DFT results

With HISS, we obtain for O-vacancy defect near the interface of an amorphous Al2O3 film on amorphous SiO2 (within a-Al2O3, 2.1 Å beyond interface 2, first shell of 3 Al) (remark: one site in one model; a metastable level in HSE06; the glass itself may hold the carrier; the same calculation in HSE06 missed its lab check) a thermodynamic charge-state transition energy (0/-1) measured from the valence band top of amorphous Al2O3 of 5.99 eV and a thermodynamic charge-state transition energy (-1/-2) measured from the valence band top of amorphous Al2O3 of 6.02 eV.